At the DFT-r2SCAN level, CdAsP (space group I212121) shows an elastic modulus c11 of 101 GPa, an elastic modulus c12 of 31.1 GPa, an elastic modulus c13 of 39.6 GPa, an elastic modulus c22 of 52.6 GPa, an elastic modulus c23 of 41.1 GPa and an elastic modulus c33 of 64.3 GPa.
At the DFT-r2SCAN level, HgGa4P4Se (space group R3m) shows an elastic modulus c11 of 144 GPa, an elastic modulus c12 of 44.0 GPa, an elastic modulus c13 of 41.0 GPa, an elastic modulus c33 of 176 GPa, an elastic modulus c44 of 35.3 GPa and an elastic modulus c14 of -12.0 GPa.